Simulation summary

We ran r2SCAN ΔSCF on r2SCAN+rVV10 geometries on a C atom (bonded to 2 H, C and Al, and to Al of the surface) of intact adsorbed AlEt3 on NiAl(110) (clean surface) (coverage 1.08 × 10¹⁴ cm⁻²) (remark: its lab check passed, but had no case like this) and found that its core-level C 1s binding energy (from the Fermi level, calibrated to one measured line) is 283.50 eV.

We ran r2SCAN ΔSCF on r2SCAN+rVV10 geometries on a C atom (bonded to H, 2 C and Ru; one of 4 alike) of intact adsorbed tricarbonyl(1,3-cyclohexadiene)ruthenium on Ru(0001), with a quarter layer of O in hcp hollows (2×2) (coverage 0.99 per nm²) (remark: its lab check passed, but had no case like this) and found that its core-level C 1s binding energy (from the Fermi level, calibrated to one measured line) is 283.91 eV.

We ran r2SCAN ΔSCF on r2SCAN+rVV10 geometries on a C atom (in C4H10Ga; bonded to 2 H, C and Ga; one of 2 alike) of reacted GaEt3 (split into C4H10FGa (with F from the slab, with no bond to the surface) and C2H5 (on Si)) on F–Si(100)(2×1) with one Si–F bond per dimer atom (coverage 0.85 × 10¹⁴ cm⁻²) (remark: its lab check passed, but had no case like this; other products may be lower) and found that its core-level C 1s binding energy (from the vacuum level of the adsorbate-free surface, calibrated to one measured line) is 289.72 eV.

When a C atom (bonded to 3 H and N; one of 3 alike) of intact adsorbed AlH3(NMe3) on RuAl(110) (clean surface) (coverage 1.00 × 10¹⁴ cm⁻²) is calculated with r2SCAN ΔSCF on r2SCAN+rVV10 geometries (remark: its lab check passed, but had no case like this; partly dissociated, with a bond stretched by over 18%; the hole is probably overscreened in this small cell; a charge-transfer final state, so the main line may lie higher), the core-level C 1s binding energy (from the Fermi level, calibrated to one measured line) is 286.82 eV.

We ran HSE06 ΔSCF on r2SCAN+rVV10 geometries on a C atom (bonded to 3 H and O; one of 3 alike) of intact adsorbed SiPh(OMe)3 on hydroxylated monoclinic HfO₂ (-111) facet with 2.3 terminal OH and 2.3 μ-OH groups per nm² (coverage 0.76 × 10¹⁴ cm⁻²) (remark: its lab check passed, but had no case like this) and found that its core-level C 1s binding energy (from the vacuum level of the adsorbate-free surface, calibrated to one measured line) is 291.24 eV.

When a C atom (in C7H11HfN; bonded to H, 2 C and Hf; one of 5 alike) of the adsorbed product of the step O-Hf(C5H5)(NMe2)2* + H → O-Hf(C5H5)(NMe2)* + HNMe2 (earlier: HfCp(NMe2)3 binds at O-H and loses NMe2 as HNMe2) on α-cristobalite SiO₂(101) slab with single (Q3) silanols at a coverage of 4.9 nm⁻² (coverage 0.61 × 10¹⁴ cm⁻²) is calculated with r2SCAN ΔSCF on r2SCAN+rVV10 geometries (remark: its lab check passed, but had no case like this; the product may have lower forms), the core-level C 1s binding energy (from the vacuum level of the adsorbate-free surface, calibrated to one measured line) is 289.64 eV.

We ran r2SCAN ΔSCF on r2SCAN+rVV10 geometries on a C atom (in CH3; bonded to 3 H, and to Ga of the surface) of reacted InMe3 (split into C2H6In (on As) and CH3 (on Ga)) on GaAs(110) (clean surface) (coverage 0.74 × 10¹⁴ cm⁻²) (remark: its lab check passed, but had no case like this; other products may be lower) and found that its core-level C 1s binding energy (from the vacuum level of the adsorbate-free surface, calibrated to one measured line) is 288.02 eV.

We ran RPBE ΔSCF on r2SCAN+rVV10 geometries on a C atom (in C5H2F5O2; bonded to 2 C and O; one of 2 alike) of reacted hexafluoroacetylacetone (enol) (split into C5H2F5O2 (on Ti) and F (on Ti)) on TiN(100) (clean surface) (coverage 0.86 × 10¹⁴ cm⁻²) (remark: its lab check passed, but had no case like this; other products may be lower) and found that its core-level C 1s binding energy (from the Fermi level, calibrated to one measured line) is 286.87 eV.

When a C atom (in C6H6N; bonded to N and 2 C) of the adsorbed product of the step OH* + aniline → NHPh* + H2O on hydroxylated (111)-oriented MgO slab with 13.1 bridged OH groups per nm² (coverage 1.09 × 10¹⁴ cm⁻²) is calculated with HSE06 ΔSCF on r2SCAN+rVV10 geometries (remark: the product may have lower forms), the core-level C 1s binding energy (from the vacuum level of the adsorbate-free surface, calibrated to one measured line) is 288.52 eV.

When a C atom (in C2H5S; bonded to 2 H, C and S) of the adsorbed product of the step OH* + EtSH → SEt* + H2O on (001)-oriented anatase TiO₂ after surface hydroxylation (4.7 × 10¹⁴ terminal OH groups/cm²) (coverage 0.78 × 10¹⁴ cm⁻²) is calculated with r2SCAN ΔSCF on r2SCAN+rVV10 geometries (remark: its lab check passed, but had no case like this; the real surface's full reconstruction is left out; the product may have lower forms), the core-level C 1s binding energy (from the vacuum level of the adsorbate-free surface, calibrated to one measured line) is 290.37 eV.

When a C atom (in C4H4S; bonded to H and 2 C, and to Co of the surface; C-C 1.41 to 1.45 Å, C-surface Co 2.06 Å) of reacted thiophene (rearranged) on clean Co(0001) surface (coverage 1.19 × 10¹⁴ cm⁻²) is calculated with r2SCAN ΔSCF on r2SCAN+rVV10 geometries (remark: its lab check passed, but had no case like this; other products may be lower), the core-level C 1s binding energy (from the Fermi level, calibrated to one measured line) is 284.10 eV.

When a C atom (in C5H7O2; bonded to 2 C and O) of reacted acetylacetone (enol) (split into C5H7O2 (on Al and N) and H (on N)) on AlN(10-10) (clean surface) (coverage 1.08 × 10¹⁴ cm⁻²) is calculated with HSE06 ΔSCF on r2SCAN+rVV10 geometries (remark: its lab check passed, but had no case like this; other products may be lower), the core-level C 1s binding energy (from the vacuum level of the adsorbate-free surface, calibrated to one measured line) is 290.34 eV.

We ran r2SCAN ΔSCF on r2SCAN+rVV10 geometries on a C atom (bonded to 3 H and C; one of 4 alike) of gaseous tetraethoxotitanium (Ti(OEt)4) (isolated molecular species) and found that its core-level C 1s binding energy (from the vacuum level, calibrated to one measured line) is 290.40 eV, its core-level C 1s binding-energy shift (relative to C bonded to 4 H in gaseous CH4) is -0.44 eV, its initial-state part of the C 1s shift (relative to C bonded to 4 H in gaseous CH4) is 0.33 eV and its final-state (screening) part of the C 1s shift (relative to C bonded to 4 H in gaseous CH4) is -0.77 eV.

We ran PBEsol ΔSCF on r2SCAN+rVV10 geometries on a C atom (bonded to H and 2 C, and to Si of the surface; one of 3 alike) of intact adsorbed benzene on bare NiSi(010), in the setting Pnma, whose b is the shortest axis (coverage 0.89 per nm²) (remark: its lab check passed, but had no case like this; the thin slab distorts; the surface is metastable, as it has a lower form) and found that its core-level C 1s binding energy (from the Fermi level, calibrated to one measured line) is 284.63 eV.

When a C atom (bonded to 3 F, and to Cu of the surface) of intact adsorbed CF3 on clean Cu(111) surface (coverage 1.14 × 10¹⁴ cm⁻²) is calculated with r2SCAN ΔSCF on r2SCAN+rVV10 geometries (remark: its lab check passed, but had no case like this), the core-level C 1s binding energy (from the Fermi level, calibrated to one measured line) is 289.05 eV.

We ran PBEsol ΔSCF on r2SCAN+rVV10 geometries on a C atom (in C2H5; bonded to 3 H and C, and to Mo of the surface) of the adsorbed product of the step ZnEt2 → ZnEt* + Et* on clean Mo(110) surface (coverage 0.89 × 10¹⁴ cm⁻²) (remark: its lab check passed, but had no case like this; the product may have lower forms) and found that its core-level C 1s binding energy (from the Fermi level, calibrated to one measured line) is 284.95 eV.

When a C atom (in C2H5S; bonded to 2 H, C and S) of reacted EtSH (split into C2H5S (on N and Si) and H (on Si)) on bare (0001)-oriented β-Si₃N₄ surface (coverage 0.67 × 10¹⁴ cm⁻²) is calculated with PBEsol ΔSCF on r2SCAN+rVV10 geometries (remark: its lab check passed, but had no case like this; the surface is metastable, as it has a lower form; other products may be lower), the core-level C 1s binding energy (from the vacuum level of the adsorbate-free surface, calibrated to one measured line) is 290.92 eV.

When a C atom (bonded to O and 2 C, and to W of the surface; one of 2 alike) of intact adsorbed hexafluoroacetylacetone (enol) on clean W(110) surface (coverage 0.88 × 10¹⁴ cm⁻²) is calculated with PBEsol ΔSCF on r2SCAN+rVV10 geometries (remark: its lab check passed, but had no case like this), the core-level C 1s binding energy (from the Fermi level, calibrated to one measured line) is 285.72 eV.

When a C atom (bonded to 3 H and Ti; one of 2 alike) of gaseous bis(cyclopentadienyl)dimethyltitanium (TiCp2Me2) (isolated molecule) is calculated with r2SCAN ΔSCF on r2SCAN+rVV10 geometries, the core-level C 1s binding energy (from the vacuum level, calibrated to one measured line) is 288.34 eV, the core-level C 1s binding-energy shift (relative to C bonded to 4 H in gaseous CH4) is -2.50 eV, the initial-state part of the C 1s shift (relative to C bonded to 4 H in gaseous CH4) is -0.80 eV and the final-state (screening) part of the C 1s shift (relative to C bonded to 4 H in gaseous CH4) is -1.70 eV.

When a C atom (in C2H5; bonded to 2 H and C, and to Si of the surface) of reacted ZnEt2 (split into C2H5Zn (on Co and Si) and C2H5 (on Si)) on bare CoSi2(111), ending in a Si-Co-Si trilayer (coverage 0.91 per nm²) is calculated with RPBE ΔSCF on r2SCAN+rVV10 geometries (remark: its lab check passed, but had no case like this; other products may be lower), the core-level C 1s binding energy (from the Fermi level, calibrated to one measured line) is 283.35 eV.

When a C atom (in C2H6AlO; bonded to 2 H, C and Al) of the adsorbed product of the step O-AlEt2* + H2O → O-AlEt(OH)* + C2H6 (earlier: AlEt3 monomer binds at O-H and loses Et as C2H6) on hydroxylated α-Al₂O₃(0001) surface with 15.3 bridging OH groups per nm² (coverage 0.73 × 10¹⁴ cm⁻²) is calculated with PBEsol ΔSCF on r2SCAN+rVV10 geometries (remark: its lab check passed, but had no case like this; the product may have lower forms), the core-level C 1s binding energy (from the vacuum level of the adsorbate-free surface, calibrated to one measured line) is 287.99 eV.

We ran RPBE ΔSCF on r2SCAN+rVV10 geometries on a C atom (bonded to 3 H and Si; C-Si 1.86 Å; one of 5 alike) of intact adsorbed SiMe3(NHSiMe3) on clean Rh(111) surface (coverage 1.01 × 10¹⁴ cm⁻²) (remark: its lab check passed, but had no case like this; at best metastable, as a reacted form is lower) and found that its core-level C 1s binding energy (from the Fermi level, calibrated to one measured line) is 283.79 eV.

We ran r2SCAN ΔSCF on r2SCAN+rVV10 geometries on a C atom (in C6H15InN; bonded to 2 H, N and C) of reacted (3-dimethylaminopropyl)dimethylindium (split into C6H15InN (on O) and CH3 (on In)) on clean amorphous InGaZnO₄ surface (coverage 0.86 × 10¹⁴ cm⁻²) (remark: its lab check passed, but had no case like this; one small patch, and a learned potential made the glass; other products may be lower) and found that its core-level C 1s binding energy (from the vacuum level of the adsorbate-free surface, calibrated to one measured line) is 291.44 eV.

We ran r2SCAN ΔSCF on r2SCAN+rVV10 geometries on a C atom (in CH3; bonded to 3 H, and to Al of the surface) of the adsorbed product of the step SiMe3* → SiMe2* + Me* (earlier: SiMe3(NMe2) dissociates at its bond to NMe2) on clean Al(111) surface (coverage 0.91 × 10¹⁴ cm⁻²) (remark: its lab check passed, but had no case like this; the product may have lower forms) and found that its core-level C 1s binding energy (from the Fermi level, calibrated to one measured line) is 283.49 eV.